Formula	Case	Functional	Remark	Effective correlation energy U (charge -1) [eV]
interstitial O near the interface of SiO2 on the polar faces of 4H-SiC	2.0 Å into the amorphous SiO2 from interface 2, the C face, (000-1), of 4H-SiC against SiO2, bonded to 1 O + 1 Si at charge 0, bonded to 2 Si at charge -2	HISS	one site in one model; its rebonding leaves an atom further out short of a bond; not converged with the cell's size; its depth differs with its charge; the same calculation in HSE06 missed its lab check	1.33